r2SCAN+rVV10 run on bare Cu(111), reaction AlMe2(OiPr) → AlMe(OiPr)* + Me* (AlMe2(OiPr) = isopropoxodimethylaluminium) at a full inhibitor layer of acetic acid (bound by AcOH → C2H3O2* + ½ H2; 6.7 per nm²), less one molecule per cell,, 1.48 nm² cell (remark: an unconfirmed saddle; the inhibitors move aside, over an unknown barrier) finished: QTAIM charge of the reacting Cu atom at the transition state = 0.04 e, QTAIM charge of the reacting Al atom at the transition state = 2.53 e, QTAIM charge of the reacting C atom at the transition state = -0.65 e